Computed values

Task: estimate the PW91 result for Sc2GeSiO7 (Cm).
Answer: computed band gap 4.5 eV

Q: What does DFT-LDA give for Ag3In (Pm-3m) (on the lattice of Cd3In) (remark: without LO-TO splitting)?
A: The top optical phonon is 99 cm⁻¹.

Task: estimate the PET-MAD-S 1.6 (machine-learned potential) result for Ag3Zn2 (R-3m).
Answer: bulk modulus 87 GPa

Task: estimate the GGA-PBEsol result for W2TeO9 (Cmmm).
Answer: volume 15 Å³ per atom

Q: What does GGA-PBE give for Li4InVO6 (Cm) (+1% biaxial strain in the (001) plane)?
A: The energy relative to the unstrained cell is 0.629 meV/atom and the mean in-plane stress, positive in tension is 0.806 GPa.

Q: What does GW (G0W0@PBE) give for TaNbO5 (Pm) (uniaxial strain ∥ [001]: +2%)?
A: The computed smallest direct gap is 4.234 eV.

Task: estimate the RPBE result for Fe2CoNi (P4mm).
Answer: net moment 2.0 μB per atom

Q: What does GGA-PBE give for zinc-blende GaSb (F-43m) (+2% biaxial strain in the (001) plane)?
A: The energy relative to the unstrained cell is 5.305 meV/atom and the mean in-plane stress, positive in tension is 1.388 GPa.

Task: estimate the MACE-MPA-0 (machine-learned potential) result for KErH2 (P-3m1) (remark: without LO-TO splitting).
Answer: top optical phonon 1173 cm⁻¹

Q: What does rev-vdW-DF2 give for TiMo3S4Se4 (Pmm2) (+2% biaxial strain in the (010) plane)?
A: The energy relative to the unstrained cell is 9.831 meV/atom and the mean in-plane stress, positive in tension is 4.106 GPa.

Task: estimate the MS2 result for an isolated sheet of In3GaSe4 (+4.8% in-plane uniaxial strain perpendicular to the shortest lattice vector).
Answer: mean electron mass 0.18 electron masses

Task: estimate the PBE+D3(BJ) result for Mo3ReS8 (P-6m2).
Answer: volume 17 Å³ per atom

Task: estimate the GGA-PBE result for NiAs (Fm-3m).
Answer: density of states within about 0.2 eV of the Fermi level 0.644 states/eV per atom and energy relative to the P63/mmc structure 252.9 meV/atom

Q: What does GGA-PBEsol give for RuCo2PdSi8 (Pmmm) (at 16 gigapascals)?
A: The longest distance from Si to its first shell of neighbours is 2.627 Å and the change in volume is -7.464 %.

Q: What does PET-MAD-S 1.6 (machine-learned potential) give for CsAlH4 (Pnma)?
A: The bulk modulus is 9 GPa.

Task: estimate the GGA-PBEsol result for Mg3Cd2Zn3Se8 (Cmm2).
Answer: volume 25 Å³ per atom

Task: estimate the DFT-LDA result for rock-salt InN (Fm-3m).
Answer: shear modulus (Hill average) 109.1 GPa, Young's modulus (Hill average) 272.4 GPa, elastic constant C11 299.7 GPa, elastic constant C12 121.2 GPa, elastic constant C44 124.8 GPa and Poisson's ratio (Hill average) 0.249

Q: What does SevenNet-l3i5 (machine-learned potential) give for CuRhP (P-62m)?
A: The energy of formation is -0.3 eV per atom.

Task: estimate the DFT-LDA result for Zr2CSi (Pmm2).
Answer: mean Fermi velocity 2.585 10⁵ m/s

Measurements on PbTiO3 (P4mm) find an electronic permittivity of 7 (300 K).
Task: estimate the DFT-LDA result for cubic PbTiO3 (Pm-3m) (relaxed from Pm-3m).
Answer: lowest optical phonon at the zone centre (negative if imaginary) -139.4 cm⁻¹ and mean electronic relative permittivity 8.579

Q: What does PET-MAD-S 1.6 (machine-learned potential) give for cubic Ag2O?
A: The elastic constant C11 is 82.40 GPa, the elastic constant C12 is 79.68 GPa and the elastic constant C44 is -1.87 GPa.

Q: What does DFT-LDA give for TiReSi (P-62m) (uniaxial strain ∥ [0001]: +3%)?
A: The density of states within about 0.2 eV of the Fermi level is 0.274 states/eV per atom.

Task: estimate the GGA-PBE result for WP (P-6m2).
Answer: density of states within about 0.2 eV of the Fermi level 0.378 states/eV per atom and mean Fermi velocity 6.862 10⁵ m/s

Q: What does GGA-PBE give for NbMoCSi (P3m1)?
A: The energy of formation is -0.2 eV per atom.